Computed values

With vdW-DF-cx, we obtain for a sheet of SnSb2Se2Te2 (R3m) (1 layer) a formation energy of -0.20 eV per atom.

With PET-OMat-S (machine-learned potential), we obtain for SrHfBi<sub>2</sub>Sb<sub>4</sub> (P4/mmm) a formation energy of -0.18 eV per atom.